Calculated properties

When a Si atom (in C3H9Si; bonded to 3 C, and to Si of the surface) of the adsorbed product of the step SiMe3Cl → SiMe3* + Cl* on bare Si(100), with buckled dimers (p(2×2)) (coverage 0.85 per nm²) is calculated with HSE06 ΔSCF on r2SCAN+rVV10 geometries (remark: its lab check passed, but had no case like this; the product may have lower forms), the Si 2p3/2 binding energy (referenced to the vacuum level of the adsorbate-free surface, calibrated to one measured line) is 104.83 eV and the Si 2p3/2 binding energy shift relative to the substrate peak is 0.54 eV. We ran r2SCAN ΔSCF on r2SCAN+rVV10 geometries on a Si atom (in C4H12NSi; bonded to 2 H and N, and to O of the surface) of the adsorbed product of the step O-H* + SiH2(NEt2)2 → O-SiH2(NEt2)* + HNEt2 on α-cristobalite SiO2(101) slab with single (Q3) silanols at a coverage of 4.9 nm⁻² (coverage 0.61 per nm²) (remark: its lab check passed, but had no case like this; the product may have lower forms) and found that its Si 2p3/2 binding energy (referenced to the vacuum level of the adsorbate-free surface, calibrated to one measured line) is 107.43 eV, its Si 2p3/2 binding energy shift relative to the substrate peak is -1.22 eV, its Si 2p3/2 initial-state shift vs. the substrate line is -1.03 eV and its Si 2p3/2 final-state shift vs. the substrate line is -0.19 eV. When a Si atom (in SiH3; bonded to 3 H, and to Co and Si of the surface) of reacted SiH3Cl (split into SiH3 (on Co and Si) and Cl (on Co and Si)) on bare CoSi2(111), ending in a Si-Co-Si trilayer (coverage 0.91 per nm²) is calculated with PBEsol ΔSCF on r2SCAN+rVV10 geometries (remark: its lab check passed, but had no case like this; other products may be lower), the Fermi-referenced Si 2p3/2 XPS binding energy calibrated to a single measured peak is 99.98 eV and the Si 2p3/2 binding energy shift relative to the substrate peak is 0.41 eV.